Calculated properties

Q: What does transition-state theory on HSE06-D3(BJ)//r²SCAN+rVV10 with a CCSD(T) cluster correction give for the reaction O-Ge(OEt)3* + NH3 → O-Ge(NH2)(OEt)2* + EtOH (co-reactant's ligand exchange; following O-H* + Ge(OEt)4 → O-Ge(OEt)3* + EtOH; the grafted Ge is bonded to one O of the surface) on α-cristobalite SiO2(101) slab with 4.9 single Si–OH groups per square nanometer of surface (1.63 nm² supercell) (remark: r2SCAN+rVV10 missed its lab check on barriers; a higher saddle may lie on the way; the products lie above the transition state)?
A: The log10 of the first-order rate constant in s⁻¹ for barrier crossing from the adsorbed state at 300 °C is 2.5 and the log10 of the first-order rate constant in s⁻¹ for barrier crossing from the adsorbed state at 400 °C is 3.8.

Task: estimate the r²SCAN ΔSCF on r²SCAN+rVV10 geometries result for a C atom (in C7H11HfN; bonded to H, 2 C and Hf; one of 5 alike) of the adsorbed product of the step O-H* + O-Hf(C5H5)(NMe2)2* → (O)2Hf(C5H5)(NMe2)* + HNMe2 (earlier: HfCp(NMe2)3 binds at O-H and loses NMe2 as HNMe2) on hexagonal La2O3(0001) hydroxylated to 10.0 OH groups/nm² (surface coverage 0.83 nm⁻²) (remark: not checked against measurements; one of several forms of this termination; the surface is metastable, as it has a lower form; the product may have lower forms).
Answer: initial-state part of the C 1s shift (relative to C bonded to H, 2 C and Hf in gaseous HfCp(NMe2)3) -0.40 eV

Q: What does binary-encounter-Bethe (BEB) theory on G0W0 levels//ωB97X-D3(BJ) give for gaseous Pd(OH)(dmap) (name: (1-dimethylamino-2-propoxo)(hydroxo)palladium) (remark: not checked against measurements)?
A: The ionization rate constant K_iz for Maxwellian electrons at T_e = 2 eV is 9.4e-16 m³/s, the ionization rate constant K_iz for Maxwellian electrons at T_e = 3 eV is 6.5e-15 m³/s, the ionization rate constant K_iz for Maxwellian electrons at T_e = 5 eV is 3.9e-14 m³/s and the ionization rate constant K_iz for Maxwellian electrons at T_e = 10 eV is 1.9e-13 m³/s.

Q: What does r²SCAN ΔSCF on r²SCAN+rVV10 geometries give for an F atom (in F4S, which has no bond to the surface; bonded to S; one of 2 alike) of reacted SF6 (split into F4S (with no bond to the surface) and 2 × F (on Ti)) on TiN(111), with a full layer of NH in the places of the next N (coverage 1.08 per nm²) (remark: not checked against measurements; an idealized termination; other products may be lower)?
A: The F 1s BE shift, initial-state part (adsorbate-free surface WF added, reference: F bonded to S in gas-phase SF6) is -1.68 eV.

Task: estimate the rev-vdW-DF2 result for SiH2SiH2SiH2(ads) → SiH2SiH2(ads) + SiH2(ads) on Mo5Si3(110) with Si termination (remark: not checked against measurements).
Answer: reaction energy relative to isolated adsorbed species, without coadsorbate interactions 0.22 eV

Q: What does r²SCAN give for Cu substituting for Si at the coincidence interface of Si-terminated CoSi2(111) with N-terminated wurtzite AlN(000-1) (one solute atom per 1.10 nm², matched at 9:13 surface cells, rotated by 13.9°, AlN strained by 0.7% and 0.7%) (remark: this method missed its lab check; an idealized interface, with no sites tried inside the AlN; the conductor would break within itself first; includes a transfer of charge that parted faces wouldn't have)?
A: The free-surface minus interface segregation energy per solute atom (Rice-Wang, negative = embrittling), with the solute on the AlN fracture surface is 0.83 eV and the change in interfacial work of separation ΔW_sep per area, solute on the AlN side after fracture is 0.12 J m-2.

Task: estimate the r²SCAN result for antipolar o-ZrO2 (Pbca) with 9.38% of cation sites occupied by Y and 9.38% by V (fully relaxed, single Zr26Y3V3O64 SQS) (remark: not checked against measurements).
Answer: shortest lattice parameter of the pseudocubic cell 5.041 Å, intermediate pseudocubic lattice parameter 5.104 Å and long-axis lattice parameter of the pseudocubic cell 5.266 Å

Q: What does r²SCAN give for the C-Ga pair (C_{O}–Ga_{Zr}) in monoclinic ZrO2 (charge +1, at a 3-fold site of O, C1 symmetry, local vibrational mode: the highest of 2) (remark: its lab check passed, but had no case like this; the structure may be metastable in r2SCAN)?
A: The ¹²C→¹³C isotope shift of the harmonic frequency for the defect's C atom is -26.3 cm^-1.

Task: estimate the LAK on r²SCAN geometries result for wurtzite CdSe (P63mc) with Br on 1.39% of the Se sites (2.4×10²⁰ cm⁻³) (periodic array of neutral dopants, at the undoped r2SCAN+rVV10 lattice, no spin-orbit coupling) (remark: not checked against measurements).
Answer: scattering potential of the dopant for conduction electrons (product of cell volume and r.m.s. matrix element, wave vector change 0.30 Å⁻¹, 0.56 eV from the band edge) 140 eV Å³

Q: What does PW6B95-D3(BJ)//ωB97X-D3(BJ) give for the gas-phase oxidative addition Ru(CH3)Cp(CO) + CH3OH → RuH(CH3O)(CH3)Cp(CO) (remark: the same calculation in ωB97M-V missed its lab check on activation energies)?
A: The ΔH‡ (298 K, singlet path, vs. separated reactants) is 37.2 kJ/mol.

Task: estimate the r²SCAN result for the Zn-Li pair (Zn_{Ga}–Li_{i}) in GaAs (charge 0, C2v symmetry, local vibrational mode: the 2nd highest of 3).
Answer: fraction of the mode's kinetic energy localized on the defect's Li atom 0.86, kinetic energy distribution (KED) fraction for the more strongly contributing of 2 As atoms located 2.47 Å from the defect Li 0.03, KE(As)/KE(mode) for As at 2.47 Å from defect Li (lower ratio of 2 such atoms) 0.03, modal KE fraction (As neighbour, 2.52 Å from defect Li) 0.03 and angle between ⟨100⟩ and the displacement of the defect Li atom 8 °

Task: estimate the HSE result for a Si vacancy near the interface of pseudomorphic Si0.5Ge0.5 on Si(001) (depth 2.0 Å in Si (interface 1), site coordinated by 4 Si) (remark: one site in one model).
Answer: d_min(Si–Si) across the vacancy, q = -2 2.57 Å

Q: What does r²SCAN give for a Zn atom (bonded to 4 O; 2.81 Å from the defect) at an O vacancy holding two H (charge 0; as two H on metals; the missing O was bonded to 3 In and 1 Zn; nearest metals In at 1.7 Å, Zn at 2.3 Å, In at 2.4 Å, In at 2.7 Å and In at 3.6 Å) in amorphous In-Zn-O with In:Zn = 1:3 (remark: not checked against measurements; a learned potential made the glass; with the core hole its sign may differ)?
A: The initial-state Zn 1s core-level binding energy shift relative to the Zn average in the defect-free film is -0.18 eV and the initial-state ΔBE(Zn 1s) vs. the same atom without the defect is -0.01 eV.

Task: estimate the binary-encounter-Bethe (BEB) theory on Hartree-Fock orbitals with an ωB97M-V threshold result for gaseous Sn(SiH3) (name: (silyl)tin) (remark: this method missed its lab check).
Answer: maximum total electron-impact ionization cross section 10.0 Å²

Task: estimate the TASK on r²SCAN geometries result for AlP (F-43m) with S on 3.12% of the P sites (7.6×10²⁰ cm⁻³) (periodic array of neutral dopants, at the undoped r2SCAN lattice, no spin-orbit coupling) (remark: not checked against measurements).
Answer: change in VBM energy due to doping, with the host atom cores as reference -0.060 eV, Bloch character retained by the valence band edge 97 %, fraction of the valence band edge state on sulfur 0.8 %, E_C(doped) − E_C(undoped) with the host cores aligned -0.074 eV, spectral weight P_Km(k) of the conduction band edge state 99 % and proportion of the CBM wavefunction residing on S 2.1 %

Q: What does r²SCAN-D4/SMD//B3LYP-D4 with no outer waters give for the aqueous conversion of [Cu(C8H4O4)(H2O)2]⁻ (T-shaped, singlet, ligand bound by 1 carboxyl O) to [Cu(C8H4O4)(H2O)]⁻ (linear, singlet, ligand bound by 1 carboxyl O) (balanced by liquid water; ligand, in any protonation state: phthalate) (remark: not checked against measurements)?
A: The standard Gibbs energy change at 25 °C is -1.6 kJ/mol.

Q: What does HSE06//r²SCAN+rVV10 give for a MoS2 nanosheet one layer thick, carrying 2.9 H adatoms per square nanometre (1.40 nm² surface cell) (remark: a rebuilt layer, which a real surface needn't reach)?
A: The ΔV_vac relative to the unmodified surface, referenced to the bulk-like potential in the slab interior is -0.44 eV.

Q: What does PBEsol on HSE06 geometries give for the C-Cu pair (C_{O}–Cu_{i}) in corundum (Al2O3) (charge +1, spin 1, about C1 symmetry, nucleus: Al with 5 O at 1.84 to 2.10 Å and 1 C at 1.97 Å, 1.97 Å from the atom with the most spin)?
A: The aluminum-27 nuclear quadrupole coupling eQV_zz/h is -9.66 MHz and the net spin within the atom's Voronoi cell is 0.032 electrons.

Task: estimate the LAK on r²SCAN geometries result for Zn2SnO4 (P4122) doped with W on 6.25% of the Sn sites (7.7×10²⁰ cm⁻³) (periodic neutral impurities, r2SCAN lattice of the undoped host, spin-orbit coupling neglected) (remark: not checked against measurements).
Answer: theoretical undoped host band gap 2.267 eV

Task: estimate the r²SCAN+rVV10//rev-vdW-DF2 result for the reaction Ni(tmeda)Cl* → Ni(tmeda)* + Cl* on Ni/Si-terminated NiSi(010) (axes b < a < c) (tmeda: tetramethylethylenediamine) (remark: this method puts whole depositions too far uphill).
Answer: reaction energy relative to isolated adsorbed species, without coadsorbate interactions -0.84 eV

Q: What does r²SCAN give for Zr replacing Hf (Zr_{Hf}) in HfB2 in P6/mmm (chemical potentials bounded by the elemental phases or spontaneous vacancy formation, competing compounds not considered) (remark: not checked against measurements; may not be converged with the cell's size)?
A: The solution energy of Zr under Hf-rich conditions, relative to bulk Zr is 0.03 eV and the solution energy of Zr under B-rich conditions, relative to bulk Zr is -3.18 eV.

Q: What does r²SCAN give for an O atom (bonded to 2 In and 1 Ga; 3.40 Å from the defect) at an O vacancy (charge +2; the missing O was bonded to 2 In and 1 Ga; nearest metals Ga at 2.0 Å, In at 2.5 Å, In at 3.0 Å, In at 3.2 Å and Ga at 3.4 Å) in amorphous In-Ga-O with In:Ga = 3:1 (remark: such values missed their lab check; a learned potential made the glass; includes a lasting rearrangement of the glass)?
A: The oxygen-17 quadrupolar coupling C_Q is 5.53 MHz and the EFG asymmetry parameter η is 0.24.

Q: What does LC-ωPBE-D3(BJ)/SMD//B3LYP-D4 give for aqueous-phase rupture of the Si–H bond of SiF3-H by the HF2⁻ anion, with the NH4⁺ cation (associative reaction path, 1 M etchant as a preformed complex, 3 added explicit waters) (remark: this method missed its lab check)?
A: The ΔG of adduct intermediate IM4 with respect to the separate reactants at 25 °C is -6.2 kJ/mol, the Gibbs energy of the fifth transition state relative to the separated reactants (Si-H breaks and H transfer, 25 °C) is 7.7 kJ/mol and the ΔG(separated reactants → product complex) at 25 °C is -116.8 kJ/mol.

Q: What does HSE give for a Ge dangling bond (backed by two Ge and one Si) with N in place of the Ge near the interface of SiO2 on relaxed Si0.25Ge0.75(001) (0.5 Å from interface 2 on the Si0.25Ge0.75 side) (remark: one site in one model)?
A: The net spin magnetic moment in charge state 0 is 0.00 μB, the minimum bond length at the N atom (N–Si bond), charge state 0 is 1.736 Å and the net atomic charge on the N atom from IAO population analysis, charge state 0 is -0.92 e.

Task: estimate the PBEsol on HSE06 geometries result for Sc replacing Hf (Sc_{Hf}) in zircon-type HfSiO4 (charge 0, spin 1/2, about C1 symmetry, nucleus: Hf with 8 O at 2.07 to 2.30 Å, 2.16 Å from the atom with the most spin) (remark: a lower, rearranged state exists).
Answer: net spin within the atom's Voronoi cell -0.007 electrons

Task: estimate the HSE06 ΔSCF on r²SCAN+rVV10 geometries result for a Cl atom (bonded to B, and to Al of the surface; one of 2 alike) of intact adsorbed BCl3 on AlN(0001) with 3/4 ML of F (1 ML = one per top-layer Al atom) (surface coverage 1.00 nm⁻²) (remark: not checked against measurements; the slab has an unscreened polarization field; a bond of the surface opens).
Answer: Cl 2p3/2 core-electron binding energy shift (ΔCEBE) relative to Cl bound to B in an isolated BCl3 molecule -0.26 eV

Task: estimate the r²SCAN+rVV10 result for wz-GaN:Mg,Sn with 12.5% Mg and 12.5% Sn as percentages of all cation sites (fully relaxed, single Ga36Mg6Sn6N48 SQS) (remark: not checked against measurements).
Answer: cell parameter a 3.241 Å and c lattice parameter 5.243 Å

Q: What does PBEsol on HSE06 geometries give for Be on Si's site in 3C-SiC in F-43m (3C polytype, charge -1, spin 1/2, about C3v symmetry, nucleus: Be with 3 C at 1.82 to 1.83 Å, part of the defect, 2.3 Å from the atom with the most spin)?
A: The isotropic hyperfine coupling constant for ⁹Be is -0.85 MHz, the ⁹Be anisotropic hyperfine parameter b (A∥ = a + 2b) is -1.08 MHz, the ⁹Be quadrupole coupling constant is 1.55 MHz and the net spin within the atom's Voronoi cell is 0.049 electrons.

Task: estimate the harmonic transition-state theory on rev-vdW-DF2 result for the reaction Hf(N(CH3)2)3(NH2)(Cp)* → Hf(HN(CH3)2)(N(CH3)2)2Cp(NH)* on Hf/N-terminated HfN(100) (remark: this method missed its lab check on barriers; a much lower path may exist).
Answer: 200 °C forward rate constant, log10(k/s⁻¹) -4.8, 300 °C forward rate constant, log10(k/s⁻¹) -1.5, 400 °C forward rate constant, log10(k/s⁻¹) 0.8 and log₁₀ of the backward rate constant k_b (s⁻¹) at 300 °C -2.1

Task: estimate the rev-vdW-DF2 result for an ordered monolayer of the carboxylic acid C5H10O2 (R-COOH → RCOO* + ½ H2, R = butyl) on bare Ti(0001) (remark: not checked against measurements; r2SCAN+rVV10's magnetism here may be an artefact; a small difference, which magnifies errors; at one density or more, a carboxylate has bent over, and binds through its carbon too; at one density or more, without spin, though the layer may be magnetic).
Answer: differential reaction energy per molecule from 3.85 to 4.49 molecules/nm² (negative = favorable) -4.9 eV and differential reaction energy per molecule from 4.49 to 5.39 molecules/nm² (negative = favorable) -2.9 eV

Task: estimate the LAK on r²SCAN geometries result for an O atom (of a hydroxyl; neighbours In at 2.17 Å (which has 6 O), In at 2.18 Å (6 O), Zn at 2.19 Å (4 O); H at 0.970 Å; 0.97 Å from the defect) at an O vacancy holding two H (charge +2; as one H on metal and a hydroxyl; the missing O was bonded to 1 In and 3 Zn; nearest metals Zn at 1.7 Å, In at 1.9 Å, Zn at 2.2 Å, Zn at 2.7 Å and In at 3.3 Å) in amorphous In-Zn-O with In:Zn = 1:2 (remark: such values missed their lab check; a learned potential made the glass).
Answer: oxygen-17 quadrupolar coupling C_Q -6.24 MHz and EFG asymmetry parameter η 0.34

Q: What does r²SCAN+rVV10 on rev-vdW-DF2 geometries give for an ordered monolayer of the phosphonic acid C18H39O3P (R-PO(OH)2 → RPO3H* + ½ H2, R = octadecyl) on bare Ir(111) surface (5.24 molecules per square nanometre, with 1 in the computational cell) (remark: not checked against measurements; a thicker slab probably binds a little more strongly)?
A: The ΔE_rxn per molecule (vs uncoated surface + gas, negative if favourable) is -2.82 eV.